According to PBEsol, In5Al3P2Sb6 (Pm) (remark: doubtful) has an elastic Debye temperature of 236.8 K.

At the PET-OMAD-S (machine-learned potential) level, In2GaAlP4 (Cm) shows an elastic Debye temperature of 342.4 K.